r²SCAN run on amorphous Ga2O3, Ga atom (bonded to 5 O; 3.26 Å from the defect) at an O vacancy holding one H (charge -1; as H on metal; the missing O was bonded to 3 Ga; nearest metals Ga at 1.7 Å, Ga at 1.9 Å, Ga at 2.3 Å, Ga at 3.4 Å and Ga at 3.6 Å) (remark: such values missed their lab check; a learned potential made the glass; metals trap two of the electrons, and in HSE06 such forms are almost never as stable as charge +1) finished: quadrupole coupling C_Q of ⁷¹Ga = -21.1 MHz, field-gradient asymmetry η = 0.30
HSE06 ΔSCF on r²SCAN+rVV10 geometries run on hydroxylated m-HfO2(-111) slab with 2.3 singly coordinated and 2.3 bridge-bonded OH groups per nm² of surface, surface O atom (bonded to 3 Hf, and to Hf of the adsorbate; 1.3 Å below the adsorbate-free surface's top heavy atom) beside the adsorbed product of the step O-H* + Hf(NEtMe)4 → O-Hf(NEtMe)3* + HNEtMe, surface concentration Γ = 0.76 nm⁻² (remark: its lab check passed, but had no case like this; the product may have lower forms) finished: core-level O 1s binding energy (from the vacuum level of the adsorbate-free surface, calibrated to one measured line) = 535.14 eV, core-level O 1s binding-energy shift (relative to the substrate's own line) = -0.06 eV
r²SCAN-D4/SMD//B3LYP-D4 run on the aqueous cleavage of the Si-F bond of Si(SiH3)3-F (a cluster model of silicon after a halogen's etch) by water (helped by H3PO4), 3 further explicit waters, etchant at 1 mol/L, direct path with no adduct (remark: this method missed its lab check) finished: Gibbs energy of the reactant complex relative to the separated reactants (25 °C) = 25.0 kJ/mol, Gibbs energy of the transition state relative to the separated reactants (Si-O forms, Si-F breaks and 4 H transfers, 25 °C) = 68.8 kJ/mol, Gibbs energy of the product complex relative to the separated reactants (25 °C) = 19.9 kJ/mol
RPBE//rev-vdW-DF2 run on reaction TiCl4(g) + 4 SiH4(g) → TiSi2(s) + 2 SiCl2(g) + 8 H2(g) (remark: this method missed its lab check, putting depositions too far uphill) finished: electronic reaction energy = 2.94 eV, reaction free energy with each gas at 1 bar (200 °C) = -0.14 eV, reaction free energy with each gas at 1 bar (300 °C) = -0.71 eV, reaction free energy with each gas at 1 bar (400 °C) = -1.30 eV
LDA on r²SCAN+rVV10 geometries run on unsupported (001) nanosheet comprising 6 cationic layers of orthorhombic Pca21-Hf0.5Zr0.5O2, polar axis: c, cation order: alternating Hf/Zr planes, cell: 1×2 (53 Å²), adsorbates per cell: 2 OH⁻ (positive face) and 2 H⁺ (negative face) (remark: not checked against measurements; rough, as the bare film leaves this phase) finished: energy change from the bare film (per pair of charges put on the faces, taking up H2O, negative if favorable) = -2.157 eV
r²SCAN on r²SCAN+rVV10 geometries run on bare Cu(111) slab, C atom (bonded to 3 H and Al; one of 2 alike) of intact adsorbed AlMe3, surface concentration Γ = 1.14 nm⁻² finished: Bader charge of C (ground state) = -0.70 e, Bader charge of C (with the core hole, counting its charge) = -1.37 e, adsorbate's gain of Bader electrons with the core hole (which overstates the charge transfer) = 0.45
r²SCAN+rVV10 run on surface-hydroxylated α-Al2O3(0001) with bridge-bonded OH at an areal density of 15.3 nm⁻², band of the umbrella of CH3 bonded to Si (3 modes per cell) at the reacting site after the step O-H* + SiMe3Cl → O-SiMe3* + HCl, 1.4 nm² supercell (remark: such values missed their lab check in r2SCAN+rVV10; the product may have lower forms) finished: harmonic wavenumber (intensity-weighted mean) = 1246 cm-1, harmonic wavenumber with D in place of H = 991 cm-1
HSE06 on r²SCAN geometries run on amorphous InGaZnO_x (In/Ga/Zn molar ratio 1/3/2), O atom (bonded to 1 In, 1 Ga and 1 Zn; 3.02 Å from the defect) at interstitial H (charge -1; as H on metal; nearest metals In at 1.8 Å, Zn at 2.0 Å, In at 2.8 Å, Ga at 2.9 Å and Zn at 3.2 Å) (remark: such values missed their lab check; a learned potential made the glass; usually not the lowest form at this charge) finished: quadrupole coupling C_Q of ¹⁷O = 5.50 MHz
optB88-vdW//r²SCAN+rVV10 run on W(110) (clean surface), reaction Mo(CO)6 → Mo(CO)5* + CO* at a full inhibitor layer of trimethoxy(propyl)silane (bound by Si(nPr)(OMe)3 → SiC5H13O2* + CH2O* + ½ H2; 2.0 per nm²), 1.48 nm² surface unit cell (remark: not checked against measurements; other bonds change too; the inhibitors move aside, over an unknown barrier) finished: reaction energy (from the separated reactants to the adsorbed products) = -1.19 eV
transition-state theory on HSE06-D3(BJ)//r²SCAN+rVV10 run on α-cristobalite SiO2(101) surface with a single-silanol density of 4.9 nm⁻², reaction O-H* + Si2H6 → O-SiH3* + SiH4 (first ligand exchange), surface cell area 1.63 nm² (remark: r2SCAN+rVV10 missed its lab check on barriers; a lower path may exist) finished: log10 of the rate of crossing the barrier in s⁻¹ (from the gas at 1 Torr, per free site, 100 °C) = -16.2, log10 of the rate of crossing the barrier in s⁻¹ (from the gas at 1 Torr, per free site, 200 °C) = -12.5, log10 of the rate of crossing the barrier in s⁻¹ (from the gas at 1 Torr, per free site, 300 °C) = -10.0, log10 of the rate of crossing the barrier in s⁻¹ (from the gas at 1 Torr, per free site, 400 °C) = -8.3, log10 of the rate constant of crossing the barrier in s⁻¹ (from the adsorbed state, 100 °C) = -11.2, log10 of the rate constant of crossing the barrier in s⁻¹ (from the adsorbed state, 200 °C) = -6.4
r²SCAN with HSE06 band edges run on rhombohedral indium gallium zinc oxide (ZnInGaO4) in R3m, #160, interstitial silver, dopant-favourable growth limit, μ_Ag − μ_Ag(elemental) = 0 eV (remark: a lower state may be missing; an unsure finite-size correction; not checked against measurements) finished: formation energy with Fermi level at valence band top (charge +3) = -0.11 eV
r²SCAN+rVV10 run on one Cu atom on a free-standing GaSe monolayer missing one Se atom from its upper face (remark: this method missed its lab check) finished: binding energy (at its deepest site, against the free atom, positive if bound) = 3.41 eV, energy relative to the free atom (at the transition state for passing through) = -1.80 eV, energy relative to bulk Cu (at its deepest site) = 0.73 eV, energy relative to bulk Cu (at the transition state for passing through) = 2.33 eV, energy relative to an adatom on the pristine sheet (at its deepest site) = -2.31 eV, energy relative to an adatom on the pristine sheet (at the transition state for passing through) = -0.71 eV
r²SCAN+rVV10//rev-vdW-DF2 run on Al(N(CH3)2)_ads + H_ads → Al_ads + HN(CH3)2_ads on a CoAl(110) slab with a mixed Al/Co top layer (remark: this method puts whole depositions too far uphill; the slab's lower magnetic state isn't used) finished: reaction energy (each species adsorbed separately) = 1.02 eV
RPBE run on hcp-Ru STGB (10-11)[1-210] with Sn solute, one impurity atom per 0.66 nm² (remark: only its sign in r2SCAN was checked against measurements) finished: Rice-Wang change in the work of separation per solute atom (negative if embrittling) (solute left where the cleavage finds it) = -1.90 eV
ωB97X-D3(BJ) run on gaseous RuO2F⁻, singlet, anion of: fluorodioxoruthenium finished: harmonic wavenumber (mode 1 of 6 in ascending order) = 178 cm-1, harmonic wavenumber (mode 2 of 6 in ascending order) = 219 cm-1, harmonic wavenumber (mode 3 of 6 in ascending order) = 224 cm-1, harmonic wavenumber (mode 4 of 6 in ascending order) = 519 cm-1, harmonic wavenumber (mode 5 of 6 in ascending order) = 938 cm-1, harmonic wavenumber (mode 6 of 6 in ascending order) = 953 cm-1
r²SCAN+rVV10//PBE0-D3(BJ) run on gas-phase reaction CH2CHCHCH2 → CH2CCCH2 + H2 (remark: not checked against measurements) finished: reaction enthalpy at 298 K = 199.2 kJ/mol
HSE06 run on beta-silicon nitride in P63/m, #176, gold incorporated on the silicon sublattice, charge -2, spin 1/2, about C1 symmetry, nucleus: N with 2 Si at 1.66 to 1.67 Å and 1 Au at 2.09 Å, 2.09 Å from the atom with the most spin finished: principal ¹⁴N hyperfine value (smallest in size) = 39.4 MHz, principal ¹⁴N hyperfine value (middle in size) = 40.0 MHz, principal ¹⁴N hyperfine value (largest in size) = 78.6 MHz, core-polarization part of the isotropic ¹⁴N hyperfine coupling = -12.4 MHz
transition-state theory on r²SCAN+rVV10 (no better than guessing on published processes) run on bare Ru(0001) versus amorphous SiO2 with 4.1 OH per nm², initial uptake of tricarbonyl(trimethylenemethane)ruthenium after the inhibitor benzenethiol (100 Pa; a full layer wherever it stays), precursor at 10 Pa (remark: this method missed its lab check on sticking probabilities; first steps on ideal surfaces, not a film's selectivity; one patch of a glass that a learned potential made; the reference surface relaxed to a lower form; the slab has a lower form; this approach missed its lab check on selectivity; uptake on Ru(0001) is rough) finished: log10 of the uptake rate on Ru(0001) over that on SiO2 (150 °C) = -5.0
r²SCAN+rVV10 on rescaled rev-vdW-DF2 geometries run on single Mg-for-Si substitution 0.6 Å beneath the terminating Ni layer of δ-Ni2Si(100), unit cell with b < a < c (remark: the same calculation in rev-vdW-DF2 missed its lab check on pure metals) finished: segregation energy (from the like site 3.5 Å deep, negative if this site is favored) = -0.02 eV
PBEsol run on LaCuSn in P63/mmc, r2SCAN structure finished: ballistic conductance per area (across the (0001) plane) = 0.0955 ×10¹⁵ S/m², ballistic conductance per area (across the (10-10) plane) = 0.172 ×10¹⁵ S/m², ballistic conductance per area (across the (11-20) plane) = 0.176 ×10¹⁵ S/m², ballistic conductance per area (across the (10-11) plane) = 0.167 ×10¹⁵ S/m²
r²SCAN run on amorphous In2O3, O atom (bonded to 4 In; 2.90 Å from the defect) at an O vacancy (charge +2; the missing O was bonded to 3 In; nearest metals In at 2.4 Å, In at 2.6 Å, In at 2.8 Å, In at 3.8 Å and In at 3.9 Å) (remark: such values missed their lab check; a learned potential made the glass; the sign means little, as η is near 1) finished: quadrupole coupling C_Q of ¹⁷O = 3.12 MHz, field-gradient asymmetry η = 0.93
r²SCAN-D4//ωB97X-D3(BJ) run on gas-phase dissociative ionization e⁻ + AlMe(OAc) → AlMe + OAc⁺ (rearranged) + 2 e⁻ (remark: not checked against measurements) finished: thermochemical threshold energy at 0 K = 12.21 eV
HSE06 on r²SCAN geometries run on a-InZnO (In:Zn = 2:1), O atom (bonded to 4 In; 2.95 Å from the defect) at an O vacancy (charge 0; the missing O was bonded to 3 In; nearest metals In at 1.4 Å, In at 2.1 Å, In at 2.4 Å, In at 3.3 Å and In at 3.3 Å) (remark: such values missed their lab check; a learned potential made the glass) finished: quadrupole coupling C_Q of ¹⁷O = -2.50 MHz
RPBE on rescaled r²SCAN geometries run on one hydrogen atom introduced into the amorphous W2N structure, in one cell, at the highest saddle of the easiest endless path, with nearby atoms W 1.88, W 1.91, W 2.01, W 2.36 Å away, without zero-point energy (remark: not checked against measurements; the glass itself settled at a site, which makes this unsure; for H in metallic glasses such barriers are mostly above the measured ones; a learned potential made the glass) finished: activation energy of diffusion = 0.74 eV